DFT results

At the PW6B95-D3(BJ)//ωB97X-D3(BJ) (ωB97X-V for some structures) level, the addition WOCl₄(g) + CH₃OH(g) → W(CH₃O)(OH)Cl₄(g) (remark: not checked against measurements) shows a H(TS) − H(separated reactants) at 298 K on the singlet (S = 0) surface of 59.7 kJ/mol.
At the CCSD(T)//PBE0-D3(BJ) level, the gas-phase reaction Te(OEt)2 + H2O → Te(OH)(OEt) + EtOH (remark: not checked against measurements; the barrier from the reactants' complex may be much higher) shows an enthalpy of activation, ΔH‡, at T = 298 K for a single step, with separated reactants as the zero of enthalpy of 60.3 kJ/mol.
At the ωB97M-V//PBE0-D3(BJ) level, the gas-phase reaction SnH3(nPr) → SnH4 + propene (remark: not checked against measurements) shows a single-step enthalpy barrier at 298 K of 329.0 kJ/mol, a one-step Gibbs energy of the transition state relative to the reactants at 298 K and 1 bar of 329 kJ/mol, a one-step Gibbs energy of the transition state relative to the reactants at 500 K and 1 bar of 329 kJ/mol and a one-step Gibbs energy of the transition state relative to the reactants at 700 K and 1 bar of 327 kJ/mol.
At the PBE0-D3(BJ) level, the gas-phase reaction ZrCp2Me2 + HF → ZrCpMe2F + CpH (remark: not checked against measurements; the barrier from the reactants' complex may be much higher) shows an enthalpy of activation, ΔH‡, at T = 298 K for a single step, with separated reactants as the zero of enthalpy of 62.0 kJ/mol and a ΔS^‡ of the elementary step at 298 K and 1 bar, vs. separated reactants of -130 J/(mol K).
According to rev-vdW-DF2//PBE0-D3(BJ), the gas-phase reaction CH3NHCN → CH2NCN + H2 (remark: the same calculation in ωB97M-V missed its lab check on main-group barriers) has a single-step activation enthalpy at 298 K of 359.5 kJ/mol.
According to r²SCAN-D4//PBE0-D3(BJ), the gas-phase reaction ZnH(NHtBu) → ZnH(NH2) + Me2C=CH2 (remark: not checked against measurements) has a single-step enthalpy barrier at 298 K of 258.6 kJ/mol.
According to ωB97M(2)//PBE0-D3(BJ), the gas-phase reaction Al(tBu)3 → AlH(tBu)2 + Me2C=CH2 (remark: the same calculation in ωB97M-V missed its lab check) has a single-step enthalpy barrier at 298 K of 130.5 kJ/mol.
According to PBE0-D3(BJ)//ωB97X-D3(BJ), the gas-phase reaction MoOF4 + SiH(OSiH3)3 → MoO(Si(OSiH3)3)F3 + HF (second reactant: a molecular model of a hydride; surface modeled: silica) (remark: not checked against measurements; another of the model's groups binds in the highest saddle, which may lie too low) has a H(TS) − H(separated reactants) at 298 K on the singlet (S = 0) surface of 149.0 kJ/mol.